Computed values

Mg₃CdS₃Se (Cm) by r2SCAN meta-GGA → formation energy from the elements -1.41 eV atom⁻¹
YAgO (yttrium silver oxide) (P4/nmm) by MS2 (remark: doubtful: it includes the strain energy of another functional's geometry) → formation energy from the elements -2.14 eV atom⁻¹
PdCuMg₂ intermetallic (P4/mmm) by rev-vdW-DF2 → formation energy from the elements -0.31 eV atom⁻¹
SrIrF6 (R-3) by DFT (PBEsol) → formation energy from the elements -2.40 eV atom⁻¹
HfPd₂Zn intermetallic (P6₃/mmc) by LAK → formation energy from the elements -0.54 eV atom⁻¹
La₂Ag₂Al intermetallic (Immm) by HSE06 hybrid DFT → formation energy from the elements -0.34 eV atom⁻¹
ScAuZnAl intermetallic (F4̄3m) by PET-OMAD-S (machine-learned potential) → formation energy from the elements -0.56 eV atom⁻¹
Cu4Si (Cmmm) by DFT (PBEsol) → formation energy from the elements 0.03 eV atom⁻¹